Simulation summary

Q: What does LAK give for SrHgSn (space group P63mc) (r2SCAN structure) (remark: its Fermi surface is small, so slight doping could change this greatly)?
A: The ballistic conductance per area (across the (0001) plane) is 0.0335 ×10¹⁵ S/m², the ballistic conductance per area (across the (10-10) plane) is 0.0448 ×10¹⁵ S/m², the ballistic conductance per area (across the (11-20) plane) is 0.0445 ×10¹⁵ S/m² and the ballistic conductance per area (across the (10-11) plane) is 0.0427 ×10¹⁵ S/m².

Q: What does r2SCAN + SOC give for La3Al11 (space group Immm) (r2SCAN structure, axes a < b < c)?
A: The ballistic conductance per area (across the (001) plane) is 0.290 ×10¹⁵ S/m², the ballistic conductance per area (across the (100) plane) is 0.279 ×10¹⁵ S/m², the ballistic conductance per area (across the (010) plane) is 0.290 ×10¹⁵ S/m², the ballistic conductance per area (across the (110) plane) is 0.283 ×10¹⁵ S/m², the ballistic conductance per area (across the (101) plane) is 0.280 ×10¹⁵ S/m² and the ballistic conductance per area (across the (011) plane) is 0.296 ×10¹⁵ S/m².

Task: estimate the r2SCAN + SOC result for Ba5Ga5Pb (space group P-6m2) (r2SCAN-relaxed structure).
Answer: ballistic conductance per area (across the (0001) plane) 0.158 ×10¹⁵ S/m², ballistic conductance per area (across the (10-10) plane) 0.190 ×10¹⁵ S/m², ballistic conductance per area (across the (11-20) plane) 0.201 ×10¹⁵ S/m² and ballistic conductance per area (across the (10-11) plane) 0.200 ×10¹⁵ S/m²

Task: estimate the PBEsol result for δ-YH2 (r2SCAN-relaxed structure).
Answer: ballistic conductance per area (across the (001) plane) 0.456 ×10¹⁵ S/m², ballistic conductance per area (across the (110) plane) 0.493 ×10¹⁵ S/m² and ballistic conductance per area (across the (111) plane) 0.524 ×10¹⁵ S/m²

Q: What does HSE06 give for ZrCuGe (space group Pnma) (r2SCAN structure, axes b < a < c)?
A: The ballistic conductance per area (across the (111) plane) is 0.353 ×10¹⁵ S/m².

Task: estimate the TASK result for B19 WIr (remark: not checked against measurements).
Answer: ballistic conductance per area (across the (111) plane) 1.04 ×10¹⁵ S/m² and ballistic conductance per area (mean over all planes) 1.00 ×10¹⁵ S/m²

Task: estimate the HSE06 result for MgGa (space group I41/a) (r2SCAN structure).
Answer: ballistic conductance per area (across the (001) plane) 0.366 ×10¹⁵ S/m², ballistic conductance per area (across the (100) plane) 0.494 ×10¹⁵ S/m², ballistic conductance per area (across the (110) plane) 0.492 ×10¹⁵ S/m², ballistic conductance per area (across the (101) plane) 0.387 ×10¹⁵ S/m² and ballistic conductance per area (across the (111) plane) 0.400 ×10¹⁵ S/m²

Task: estimate the PBEsol result for ZrIr (space group Cmcm) (remark: not checked against measurements).
Answer: ballistic conductance per area (across the (111) plane) 0.563 ×10¹⁵ S/m² and ballistic conductance per area (mean over all planes) 0.450 ×10¹⁵ S/m²

Task: estimate the r2SCAN result for Pd5Al3 (space group Pbam) (relaxed using the r2SCAN functional, c the shortest axis and b the longest).
Answer: ballistic conductance per area (across the (001) plane) 0.468 ×10¹⁵ S/m², ballistic conductance per area (across the (100) plane) 0.403 ×10¹⁵ S/m², ballistic conductance per area (across the (010) plane) 0.424 ×10¹⁵ S/m², ballistic conductance per area (across the (110) plane) 0.403 ×10¹⁵ S/m², ballistic conductance per area (across the (101) plane) 0.436 ×10¹⁵ S/m² and ballistic conductance per area (across the (011) plane) 0.470 ×10¹⁵ S/m²

Task: estimate the r2SCAN + SOC result for HfGa2 (space group I41/amd) (r2SCAN-relaxed structure).
Answer: ballistic conductance per area (across the (001) plane) 0.305 ×10¹⁵ S/m², ballistic conductance per area (across the (100) plane) 0.432 ×10¹⁵ S/m², ballistic conductance per area (across the (110) plane) 0.444 ×10¹⁵ S/m², ballistic conductance per area (across the (101) plane) 0.429 ×10¹⁵ S/m² and ballistic conductance per area (across the (111) plane) 0.443 ×10¹⁵ S/m²

Q: What does LAK give for SrPd2Si2 (space group I4/mmm) (r2SCAN-relaxed structure)?
A: The ballistic conductance per area (across the (001) plane) is 0.631 ×10¹⁵ S/m², the ballistic conductance per area (across the (100) plane) is 0.687 ×10¹⁵ S/m², the ballistic conductance per area (across the (110) plane) is 0.663 ×10¹⁵ S/m², the ballistic conductance per area (across the (101) plane) is 0.691 ×10¹⁵ S/m² and the ballistic conductance per area (across the (111) plane) is 0.678 ×10¹⁵ S/m².

Q: What does LAK give for BiReO4 (space group Cmcm) (r2SCAN-relaxed structure, a < c < b)?
A: The ballistic conductance per area (across the (001) plane) is 0.304 ×10¹⁵ S/m², the ballistic conductance per area (across the (100) plane) is 0.381 ×10¹⁵ S/m², the ballistic conductance per area (across the (010) plane) is 0.0408 ×10¹⁵ S/m², the ballistic conductance per area (across the (110) plane) is 0.373 ×10¹⁵ S/m², the ballistic conductance per area (across the (101) plane) is 0.448 ×10¹⁵ S/m² and the ballistic conductance per area (across the (011) plane) is 0.285 ×10¹⁵ S/m².

Task: estimate the r2SCAN + SOC result for NbRhP (space group Pnma) (structure optimized with r2SCAN, axes chosen so that c > a > b).
Answer: ballistic conductance per area (across the (001) plane) 0.417 ×10¹⁵ S/m², ballistic conductance per area (across the (100) plane) 0.430 ×10¹⁵ S/m², ballistic conductance per area (across the (010) plane) 0.503 ×10¹⁵ S/m², ballistic conductance per area (across the (110) plane) 0.481 ×10¹⁵ S/m², ballistic conductance per area (across the (101) plane) 0.424 ×10¹⁵ S/m² and ballistic conductance per area (across the (011) plane) 0.488 ×10¹⁵ S/m²

Task: estimate the HSE06 result for Pd3Be (space group Cmcm) (r2SCAN-relaxed structure, a < c < b).
Answer: ballistic conductance per area (across the (001) plane) 0.550 ×10¹⁵ S/m², ballistic conductance per area (across the (100) plane) 0.726 ×10¹⁵ S/m², ballistic conductance per area (across the (010) plane) 0.578 ×10¹⁵ S/m², ballistic conductance per area (across the (110) plane) 0.702 ×10¹⁵ S/m², ballistic conductance per area (across the (101) plane) 0.691 ×10¹⁵ S/m² and ballistic conductance per area (across the (011) plane) 0.537 ×10¹⁵ S/m²

Task: estimate the LAK result for LuB2C (space group Pbam) (r2SCAN structure, axes c < a < b).
Answer: ballistic conductance per area (across the (111) plane) 0.453 ×10¹⁵ S/m²

Task: estimate the r2SCAN + SOC result for LaCoAl4 (space group Pmma) (crystal structure from r²SCAN, cell edges b, c, a in order of increasing length).
Answer: ballistic conductance per area (across the (111) plane) 0.116 ×10¹⁵ S/m²

Q: What does PBEsol give for Y3Os (space group Pnma) (relaxed using the r2SCAN functional, c the shortest axis and b the longest)?
A: The ballistic conductance per area (across the (111) plane) is 0.238 ×10¹⁵ S/m².

Q: What does LAK give for Li2AgIn (space group F-43m) (r2SCAN-relaxed structure)?
A: The ballistic conductance per area (across the (001) plane) is 0.780 ×10¹⁵ S/m², the ballistic conductance per area (across the (110) plane) is 0.759 ×10¹⁵ S/m² and the ballistic conductance per area (across the (111) plane) is 0.784 ×10¹⁵ S/m².

Q: What does PBEsol give for PtPb (space group P63/mmc) (remark: not checked against measurements)?
A: The ballistic conductance per area (across the (0001) plane) is 0.610 ×10¹⁵ S/m², the ballistic conductance per area (across the (10-10) plane) is 0.831 ×10¹⁵ S/m², the ballistic conductance per area (across the (11-20) plane) is 0.826 ×10¹⁵ S/m², the ballistic conductance per area (across the (10-11) plane) is 0.756 ×10¹⁵ S/m² and the ballistic conductance per area (mean over all planes) is 0.751 ×10¹⁵ S/m².

Q: What does HSE06 give for CaPdPb (space group Pnma) (r2SCAN structure, axes b < a < c)?
A: The ballistic conductance per area (across the (111) plane) is 0.368 ×10¹⁵ S/m².

Q: What does LAK give for Li2BaSi (space group Pmmn) (r2SCAN-relaxed structure, a < c < b) (remark: its Fermi surface is small, so slight doping could change this greatly)?
A: The ballistic conductance per area (across the (111) plane) is 0.0153 ×10¹⁵ S/m².

Task: estimate the PBEsol result for NiPdSi (space group P-62m) (r2SCAN structure).
Answer: ballistic conductance per area (across the (0001) plane) 0.452 ×10¹⁵ S/m², ballistic conductance per area (across the (10-10) plane) 0.361 ×10¹⁵ S/m², ballistic conductance per area (across the (11-20) plane) 0.369 ×10¹⁵ S/m² and ballistic conductance per area (across the (10-11) plane) 0.419 ×10¹⁵ S/m²

Task: estimate the PBEsol result for CaNi2Zn3 (space group P6/mmm) (r2SCAN structure).
Answer: ballistic conductance per area (across the (0001) plane) 0.751 ×10¹⁵ S/m², ballistic conductance per area (across the (10-10) plane) 0.499 ×10¹⁵ S/m², ballistic conductance per area (across the (11-20) plane) 0.490 ×10¹⁵ S/m² and ballistic conductance per area (across the (10-11) plane) 0.758 ×10¹⁵ S/m²

Q: What does r2SCAN + SOC give for Li2La2Si3 (space group Cmcm) (r2SCAN-relaxed structure, a < c < b)?
A: The ballistic conductance per area (across the (111) plane) is 0.0993 ×10¹⁵ S/m².

Task: estimate the HSE06 result for CrB-type VB (space group Cmcm) (relaxed using the r2SCAN functional, c the shortest axis and b the longest).
Answer: ballistic conductance per area (across the (111) plane) 0.507 ×10¹⁵ S/m²

Q: What does PBEsol give for Ni3P (space group I-4) (r2SCAN structure)?
A: The ballistic conductance per area (across the (001) plane) is 0.596 ×10¹⁵ S/m², the ballistic conductance per area (across the (100) plane) is 0.337 ×10¹⁵ S/m², the ballistic conductance per area (across the (110) plane) is 0.333 ×10¹⁵ S/m², the ballistic conductance per area (across the (101) plane) is 0.566 ×10¹⁵ S/m² and the ballistic conductance per area (across the (111) plane) is 0.537 ×10¹⁵ S/m².

Task: estimate the PBEsol result for Ru2B3 (space group P63/mmc) (remark: not checked against measurements).
Answer: ballistic conductance per area (across the (0001) plane) 0.353 ×10¹⁵ S/m², ballistic conductance per area (across the (10-10) plane) 0.504 ×10¹⁵ S/m², ballistic conductance per area (across the (11-20) plane) 0.538 ×10¹⁵ S/m², ballistic conductance per area (across the (10-11) plane) 0.516 ×10¹⁵ S/m² and ballistic conductance per area (mean over all planes) 0.510 ×10¹⁵ S/m²

Task: estimate the HSE06 result for Ca2Pd3Ge (space group R-3m) (r2SCAN-relaxed structure).
Answer: ballistic conductance per area (across the (0001) plane) 0.350 ×10¹⁵ S/m², ballistic conductance per area (across the (10-10) plane) 0.238 ×10¹⁵ S/m², ballistic conductance per area (across the (11-20) plane) 0.239 ×10¹⁵ S/m² and ballistic conductance per area (across the (10-11) plane) 0.252 ×10¹⁵ S/m²

Q: What does HSE06 give for CsK2 (space group P63/mmc) (r2SCAN-relaxed structure)?
A: The ballistic conductance per area (across the (0001) plane) is 0.202 ×10¹⁵ S/m², the ballistic conductance per area (across the (10-10) plane) is 0.191 ×10¹⁵ S/m², the ballistic conductance per area (across the (11-20) plane) is 0.191 ×10¹⁵ S/m² and the ballistic conductance per area (across the (10-11) plane) is 0.202 ×10¹⁵ S/m².

Q: What does LAK give for Zr4NiP (space group P4/mcc) (r2SCAN-relaxed structure)?
A: The ballistic conductance per area (across the (001) plane) is 0.427 ×10¹⁵ S/m², the ballistic conductance per area (across the (100) plane) is 0.359 ×10¹⁵ S/m², the ballistic conductance per area (across the (110) plane) is 0.367 ×10¹⁵ S/m², the ballistic conductance per area (across the (101) plane) is 0.418 ×10¹⁵ S/m² and the ballistic conductance per area (across the (111) plane) is 0.409 ×10¹⁵ S/m².

Q: What does r2SCAN + SOC give for WGe2 (space group Pnma) (structure optimized with r2SCAN, axes chosen so that c > a > b)?
A: The ballistic conductance per area (across the (001) plane) is 0.0838 ×10¹⁵ S/m², the ballistic conductance per area (across the (100) plane) is 0.0712 ×10¹⁵ S/m², the ballistic conductance per area (across the (010) plane) is 0.100 ×10¹⁵ S/m², the ballistic conductance per area (across the (110) plane) is 0.0958 ×10¹⁵ S/m², the ballistic conductance per area (across the (101) plane) is 0.0826 ×10¹⁵ S/m² and the ballistic conductance per area (across the (011) plane) is 0.100 ×10¹⁵ S/m².

Task: estimate the r2SCAN + SOC result for cubic perovskite CsAuCl3 (r2SCAN-relaxed structure) (remark: without dispersion, so weakly bound layers or chains may lie too far apart).
Answer: ballistic conductance per area (across the (001) plane) 0.210 ×10¹⁵ S/m², ballistic conductance per area (across the (110) plane) 0.248 ×10¹⁵ S/m² and ballistic conductance per area (across the (111) plane) 0.259 ×10¹⁵ S/m²